formula; space group; theory; remark; magnetic moment [μB per atom]
Mo2Si; I4/mcm; r2SCAN; -; 0.00
GeSiN2S; Cc; r2SCAN+rVV10; -; 0.00
CaAg2VO4; P-1; r2SCAN+U; -; 0.00
Ba2ScSbO6; Fm-3m; r2SCAN; -; 0.00
MnFeSn; Pnma; r2SCAN; -; 2.11
Cr4Co11H15; I4/m; r2SCAN; -; 0.00
PdB; P63/mmc; r2SCAN; -; 0.00
TaPdGa; F-43m; r2SCAN; -; 0.00
Bi2IrTe5; I4/mmm; r2SCAN+rVV10; -; 0.00
SrNiHf2O6; P212121; r2SCAN+U; the magnetic order is undecided; 0.20
MgNi3Pd4; P4/mmm; r2SCAN; the magnetic order is undecided; 0.34
CdFe2OTe3; Pmc21; r2SCAN; -; 0.00